Computed values

Crystal & Space group & System & Functional & Remark & Result & experiment \\
\hline
trigonal Zr$_2$Ni$_{12}$Si$_7$ (zirconium nickel silicide) & P$\bar{3}$, trigonal & - & PBEsol & - & volume 12.1 Å³ per atom & - \\
trigonal HgMg$_2$S$_3$ (mercury magnesium sulfide) & P3m1, trigonal & in the PbMg$_2$S$_3$ lattice & PBE0 & - & theoretical band gap 2.27 eV & - \\
SiH3BrClF & Pnma & - & vdW-DF-cx & - & theoretical band gap 2.22 eV & - \\
K4In4As3P & P1 & - & LDA & - & theoretical direct gap E$_g$,dir 0.502 eV & - \\
rhombohedral AuYO$_2$ (gold yttrium oxide) & R$\bar{3}$m, rhombohedral & - & LDA & doubtful: it includes the strain energy of another functional's geometry & ΔE$_f$ -2.59 eV per atom & - \\
Cu3AsSe4 & Fmm2 & - & PBEsol & - & volume 21.1 Å³ per atom & - \\
monoclinic C$_{10}$H$_{10}$F$_6$ClN$_2$P & C2/m, monoclinic & - & r2SCAN+rVV10+SOC & doubtful & direction-averaged hole mass m$_h$ (harmonic mean) 6.184 mₑ & - \\
tetragonal MgAu$_5$P (magnesium gold phosphide) & P4/mmm, tetragonal & - & PET-OMat-S (machine-learned potential) & - & ΔE$_f$ -0.16 eV per atom & - \\
rhombohedral SnC (tin carbide) & R3m, rhombohedral & - & PBEsol & - & direction-averaged hole mass m$_h$ (harmonic mean) 0.220 mₑ & - \\
orthorhombic InAl$_2$Sb$_3$ (indium aluminum antimonide) & Imm2, orthorhombic & - & r2SCAN & without LO-TO splitting & highest Γ-point phonon frequency 311 1/cm & - \\
Cs2Rb2KCuSb2 & R-3m & - & PBEsol & - & direction-averaged hole mass m$_h$ (harmonic mean) 1.440 mₑ; Hill shear modulus 5.74 GPa; VRH-averaged elastic modulus E 15.29 GPa; stiffness matrix element C11 28.63 GPa; stiffness matrix element C12 12.39 GPa & - \\
tetragonal Ir$_2$RhCo$_4$Ni intermetallic & P4/mmm, tetragonal & - & LDA (VWN) & - & average DOS within approximately ±0.2 eV of the Fermi level 1.612 states/eV per atom; spin polarisation near the Fermi level -5.72 %; largest atomic spin magnetic moment 0.753 Bohr magnetons & - \\
hexagonal TlYbSe$_2$ (thallium ytterbium selenide) & P6$_3$/mmc, hexagonal & - & r2SCAN & - & bulk modulus B 45 GPa & - \\
tetragonal Cu$_2$HgPbS$_4$ (copper mercury lead sulfide) & I$\bar{4}$2m, tetragonal & - & PET-MAD-S 1.6 (machine-learned potential) & - & lowest zone-center optical phonon frequency (negative if imaginary) 46.70 1/cm & - \\
α-B & R$\bar{3}$m, rhombohedral & [11$\bar{2}$0] axis strained uniaxially by +1.6% & TASK & - & direction-averaged hole mass m$_h$ (harmonic mean) 0.252 mₑ & unstrained B (β-rhombohedral, R-3m): hole mass = 1.8 m_e \\
tetragonal HoLa$_2$O$_4$Cl & P4/mmm, tetragonal & - & SCAN+rVV10 & - & magnetization M 0.50 μB/atom & - \\
monoclinic FeNb$_2$S$_6$ (iron niobium sulfide) & Cm, monoclinic & [010] axis strained uniaxially by +0.8% & MS0 & doubtful & direction-averaged hole mass m$_h$ (harmonic mean) 1.853 mₑ & - \\
Y3FeSn & Pm-3m & - & MVS & - & average DOS within approximately ±0.2 eV of the Fermi level 0.718 states/eV per atom & - \\
tetragonal MgSc$_2$Ru intermetallic & P4/mmm, tetragonal & - & HSE06 & - & Θ$_D$ (elastic) 392.9 K & - \\
rhombohedral Mo$_4$C$_3$ (molybdenum carbide) & R$\bar{3}$m, rhombohedral & - & PBEsol & - & stiffness matrix element C33 484.6 GPa; stiffness matrix element C44 104.4 GPa; Hill-averaged Poisson ratio 0.302; longitudinal wave velocity of the polycrystalline aggregate 7.202 km/s; speed of sound (shear waves, polycrystal) 3.832 km/s; Θ$_D$ (elastic) 569.9 K & - \\
WMoRuCu & Pmm2 & at 10 GPa & PBEsol & - & volume 13.5 Å³ per atom & - \\
hexagonal V$_2$CO & P6$_3$/mmc, hexagonal & - & LDA & - & average DOS within approximately ±0.2 eV of the Fermi level 0.625 states/eV per atom & - \\
trigonal CoCu$_2$ intermetallic & P$\bar{3}$m1, trigonal & -3% isotropic strain within the (0001) plane & LDA & - & μ$_{orb}$ of the most magnetic element 0.059 Bohr magnetons & - \\
orthorhombic Sc$_3$Hf$_2$ZrRu$_3$Ir$_3$ & Imm2, orthorhombic & -2.25% isotropic strain within the (010) plane & r2SCAN & - & volume 16.4 Å³ per atom & - \\